compound; space group; case; theory; remark; result
PdO2; Pnnm; -; HSE06+SOC; -; "thermopower S (undoped, a direction, 600 K) -685 uV/K; thermopower S (undoped, a direction, 900 K) -569 uV/K; intrinsic Seebeck coefficient along the b axis at 600 K -290 uV/K; intrinsic Seebeck coefficient along the b axis at 900 K -291 uV/K; intrinsic c-axis thermopower at 600 K -472 uV/K; intrinsic c-axis thermopower at 900 K -445 uV/K"
CaLaBi; I4/mmm; -; r2SCAN+rVV10; -; (Vxx − Vyy)/Vzz at the La site 0.00
Na3VO4·3H2O; R3; O vacancy, site 3a at 0 0 0.81; r2SCAN with HSE06 band edges; further charges may be stable; "double donor level (2+/+) above Ev 3.51 eV; double donor level (2+/+) below Ec 2.19 eV; donor level (+/0) above Ev 3.67 eV; donor level (+/0) below Ec 2.04 eV"
ZrFePt2; I4/mmm; -; DFT-r2SCAN; -; "Pt-site Vzz 3.27 ×10²¹ V/m²; (Vxx − Vyy)/Vzz at the Pt site 0.00"
PbHgNpCl6; P-31c; -; r2SCAN+rVV10; -; "Hg-site Vzz 0.41 ×10²¹ V/m²; (Vxx − Vyy)/Vzz at the Hg site 0.00; unsigned quadrupole coupling constant (QCC) of Hg 3.85 MHz; frequency of the uppermost Hg NQR line 1.92 MHz"
Nb3Ir2Pt; P4/mmm; iridium-193 Mössbauer spectra; DFT-r2SCAN; -; "electric quadrupole splitting at the iridium nucleus 0.85 mm/s; Ir-site Vzz 5.48 ×10²¹ V/m²; (Vxx − Vyy)/Vzz at the Ir site 0.00"
a-Zr–Cu (52 at.% Zr and 48 at.% Cu); -; -; DFT-r2SCAN; "a learned potential made the glass; the density missed its lab check"; "mean coordination by solid-angle shells 12.090; mean bond length by solid-angle shells 2.916 Å"
Ti4CrCo3; P4/mmm; -; r2SCAN+SOC; -; "m_orb(Cr) for M ∥ c -0.011 Bohr magnetons; chromium orbital moment m_orb for S ∥ a -0.008 Bohr magnetons"
Fd-3m Bi2Sn2O7(110) on P-4m2 AlInAs2(100) [zincblende (110)]; -; -; r2SCAN+rVV10 with HSE06 band edges; -; "ΔEv (film relative to the substrate) -1.93 eV; ΔEc (film relative to the substrate) 0.04 eV"
tetradymite-type Bi2TeSe2; -; -; HSE06+SOC; -; intrinsic c-axis thermopower at 300 K 33 uV/K
ScAu2Ga; P63/mmc; gold-197 Mössbauer spectra; DFT-r2SCAN; -; "electric quadrupole splitting at the gold nucleus -0.58 mm/s; Au-site Vzz -5.49 ×10²¹ V/m²; (Vxx − Vyy)/Vzz at the Au site 0.00"
melt-quenched amorphous HfSiO (atomic ratio Hf:Si:O = 16.7:16.7:66.7); -; chromium replacing silicon; DFT-HSE06; "this method missed its lab check; a learned potential made the glass"; SD of vertical charge transition level from E_VBM across defect sites (q: +2 → +1) 0.49 eV
C20H20CoN6O10; P-1; -; r2SCAN+rVV10 shifted to the HSE06 gap; -; direct absorption edge (α = 10 μm⁻¹) 4.80 eV
Ge3N4; I-43d; T = 300 K; DFT-r2SCAN; -; "50% quantile of the κL-weighted phonon frequency distribution for a 100 nm grain size 166 cm^-1; 90% quantile of the κL-weighted phonon frequency distribution for a 100 nm grain size 327 cm^-1"
MgNiRh4In2; P4/mmm; -; r2SCAN+SOC; -; "magnetocrystalline anisotropy coefficient -0.030 MJ/m³; magnetocrystalline anisotropy (MCA) -0.023 meV per magnetic atom"
BaAg2PdF6; C2/m; interstitial H; r2SCAN with HSE06 band edges; -; acceptor level (0/-) below Ec 0.44 eV
rhombohedral Bi2Te3(0001) covered by cubic BeTe(110); -; -; r2SCAN+rVV10 with HSE06 band edges; -; "ΔEv (film relative to the substrate) 0.00 eV; ΔEc (film relative to the substrate) 2.30 eV"
VNi4Pd3; I4/mmm; -; r2SCAN+SOC; -; "magnetocrystalline anisotropy coefficient 0.19 MJ/m³; magnetocrystalline anisotropy (MCA) 0.12 meV per magnetic atom"
BaV8O21; P-1; Gd on Ba's site; r2SCAN with HSE06 band edges; "further charges may be stable; 4f levels left out"; donor level (+/0) above Ev 2.37 eV
Sr2Ca; Cm; -; DFT-r2SCAN; -; "plasma frequency 0.93 eV; √⟨v_F²⟩ 2.36 ×10⁵ m/s; ρλ 155 ×10⁻¹⁶ Ω m²; lowest Drude plasma frequency 0.92 eV; ħω_p (max) 0.95 eV; ρ × λ (best axis) 147 ×10⁻¹⁶ Ω m²"
CaTcIrSi2; I-4m2; iridium-193 Mössbauer spectra; DFT-r2SCAN; -; "electric quadrupole splitting at the iridium nucleus 4.65 mm/s; Ir-site Vzz 30.2 ×10²¹ V/m²; (Vxx − Vyy)/Vzz at the Ir site 0.00"
Mg4CdSe5; P3m1; -; r2SCAN+rVV10 and r2SCAN; -; "dimensionless Fröhlich coupling strength for electrons 0.795; electron polaron binding energy 30 meV; effective mass of the electron polaron 0.31 m0"
Sr2AlNbO6; Fm-3m; at 600 K; DFT-r2SCAN; -; "frequency below which phonons contribute 50% of κL 164 cm^-1; frequency below which phonons contribute 90% of κL 400 cm^-1"
Rh3Pt; C2/m; -; DFT-r2SCAN; -; "Pt-site Vzz -1.71 ×10²¹ V/m²; (Vxx − Vyy)/Vzz at the Pt site 0.25"